DFT results

one H sitting in an O vacancy of amorphous In-Y oxide having In:Y = 5:1, defect charge +1, H bridging two In at 1.85 and 1.98 Å, H to nearest O 2.71 Å / r2SCAN (remark: a learned potential made the glass; this method's wavenumbers just missed their lab check) / highest harmonic wavenumber of H 1551 cm-1 / Bader charge of H -0.45 e
O vacancy occupied by a single H atom in amorphous Ga-Sn-Zn-O (Ga:Sn:Zn = 1:2:4), q = -1, d(H–Ga) = 1.65 Å, d(H–Zn) = 2.23 Å, d_min(H···O) = 2.45 Å / r2SCAN (remark: a learned potential made the glass; this method's wavenumbers just missed their lab check) / highest harmonic wavenumber of H 1505 cm-1 / Bader charge of H -0.47 e
one H sitting in an O vacancy of amorphous In-Ga oxide having In:Ga = 2:1, q = -1, d(H–Ga) = 1.86 Å, d(H–In) = 1.89 Å, d_min(H···O) = 2.55 Å / r2SCAN (remark: a learned potential made the glass; this method's wavenumbers just missed their lab check) / highest harmonic wavenumber of H 1420 cm-1 / Bader charge of H -0.50 e
an O vacancy holding one H in amorphous In-Ga-Mg oxide (In:Ga:Mg = 1:1:1), charge -1, with H bonded to Ga at 1.56 Å, Mg at 1.89 Å, and 2.63 Å from the nearest O / r2SCAN (remark: a learned potential made the glass; this method's wavenumbers just missed their lab check) / highest harmonic wavenumber of H 2015 cm-1 / Bader charge of H -0.56 e
one H sitting in an O vacancy of amorphous Sn-Zn oxide having Sn:Zn = 1:1, +1 charge state, H–Sn bond length 1.69 Å, shortest H···O distance 2.27 Å / r2SCAN (remark: a learned potential made the glass; this method's wavenumbers just missed their lab check) / highest harmonic wavenumber of H 1978 cm-1 / Bader charge of H -0.32 e
V_O containing one H in a-SnO2, defect charge +1, H bridging two Sn at 1.80 and 2.07 Å, H to nearest O 2.58 Å / r2SCAN (remark: a learned potential made the glass; this method's wavenumbers just missed their lab check) / highest harmonic wavenumber of H 1624 cm-1 / Bader charge of H -0.46 e